Simulation summary

- Sr2SnSb2(100) slab (P4/mbm), d_slab = 12.3 Å: r²SCAN+SOC γ_surf 0.34 J/m^2
- In2Ga3As2Sb3(100) slab (Imm2), d_slab = 4.3 Å: hybrid DFT (HSE06) (remark: doubtful: it includes the strain energy of another functional's geometry) γ_surf 0.40 J/m^2